{"compound": "Co4Ni3Pd", "space_group": "Amm2", "method": "r²SCAN", "shear elastic modulus [GPa]": 80, "tensile modulus [GPa]": 213}
{"compound": "Cu2MgGeSe4", "space_group": "I-4", "method": "HSE06", "theoretical direct gap Eg^dir [eV]": 1.30}